Calculated properties

Task: estimate the r2SCAN result for a (100)-oriented V₅Ru₂Fe surface (space group I4/mmm) (t_film = 10.3 Å).
Answer: calculated band gap 0.00 eV

Task: estimate the HSE06 result for La₂FeAlO₆ (space group I4/m) (remark: not the ground state).
Answer: calculated band gap 3.58 eV

Task: estimate the HSE06 result for the (110) surface of MgPdAuZn (space group F-43m) (8.8 Å film).
Answer: calculated band gap 0.00 eV

Q: What does HSEsol give for Al₃GaP₂As₂ (space group P-1)?
A: The calculated band gap is 1.01 eV.

Task: estimate the HSE06+D3(BJ) result for ZrW2MoSe8 (space group Pmm2).
Answer: calculated band gap 0.00 eV

Q: What does HSE06 give for a (10-10)-oriented RbAgF₂ surface (space group R-3m) (t_film = 7.1 Å)?
A: The calculated band gap is 3.49 eV.

Task: estimate the HSE06 result for Ca₃Mg₄ (space group P6₃/m).
Answer: calculated band gap 0.00 eV

Q: What does HSE06 give for TiMnRuAl (space group F-43m)?
A: The calculated band gap is 0.00 eV.

Q: What does HSE06 give for a (001)-oriented film of TiRh (~8 Å thick, outermost Rh replaced by Ni)?
A: The calculated band gap is 0.00 eV.

Task: estimate the HSE06 result for a (100)-oriented SrMg₂InGe surface (space group I4mm) (t_film = 4.5 Å).
Answer: calculated band gap 0.00 eV

Q: What does GW (G0W0 from r2SCAN) give for AgBSe₂ (space group P-1)?
A: The calculated band gap is 2.13 eV.

Task: estimate the r2SCAN+SOC result for a (100)-oriented Ti₃InN surface (space group C2/m) (t_film = 8.9 Å).
Answer: calculated band gap 0.00 eV